Simulation summary

monoclinic Al1 In1 N3 Sc1 (space group Cm), Cm order with 29% unlike pairs | r²SCAN+rVV10 (remark: doubtful: it includes the strain energy of another functional's geometry) | energy relative to the ordered Cc structure -1.570 meV per atom